First-principles data

At the r²SCAN+U level, cesium rubidium vanadium fluoride (CsRb$_{3}$V$_{4}$F$_{12}$) (space group Im-3m, No. 229) shows a modulus of rigidity (G) of 41 GPa and an elastic modulus of 105 GPa.
At the r2SCAN level, RbAgCuVS4 (space group Ama2) shows a modulus of rigidity (G) of 9 GPa and an elastic modulus of 23 GPa.
At the HSE06 level, Na$_{5}$WSbSe$_{2}$S$_{6}$ (space group P2, No. 3) shows a calculated direct gap E$_{g}$^dir of 2.51 eV.
At the HSE06 level, silver tantalum selenide (AgTa$_{3}$Se$_{6}$) (space group Cmc2$_{1}$, No. 36) shows a calculated band-gap energy of 0.0 eV.
According to r2SCAN, Cu3Zr8N12 (space group R-3m) has a volume per atom of 14 Å3/atom.
At the r2SCAN level, NaPt8 (space group P-3m1) shows a net spin moment of 0.0 μB/atom.
At the derived from HSE06, and from the study of self-trapping (r²SCAN, with the carrier's self-interaction removed), with any spin-orbit correction level, Sc2(NH2)F5 (space group C2) shows a calculated band gap (including any spin-orbit correction) minus the self-trapped hole level depth of 2.86 eV.
At the r2SCAN level, cesium metaborate (space group R-3c, No. 167) shows a K$_{0}$ of 27 GPa.